Calculations on the band of the bend of CH bonded to two C (mixed with the skeletal bend at C bonded to two C and Si; the 7th highest in wavenumber of 8 such; one mode per cell) at the reacting site after the step O-H* + SiPh(OMe)3 → O-SiPh(OMe)2* + MeOH on (101)-oriented alpha-cristobalite SiO2 with 4.9 Q3 Si-OH surface sites per nm² (cell covering 1.6 square nanometres) with GGA-PBEsol (remark: not checked against measurements; another conformer than in r2SCAN+rVV10; the product may have lower forms; rough, from few k-points) yield an IR intensity per cell summed over both in-plane directions of 28 km/mol.
With GGA-PBEsol, we obtain for the band of the bend of NH bonded to Hf and Si (one mode per cell) at the reacting site after the step N-H* + HfCl4 → N-HfCl3* + HCl on β-phase Si3N4 (10-10) surface with areal densities of 4.5 NH2/nm² and 4.5 NH/nm² (cell covering 1.3 square nanometres) (remark: not checked against measurements; the product may have lower forms; rough, from few k-points) an IR intensity per cell summed over both in-plane directions of 430 km/mol.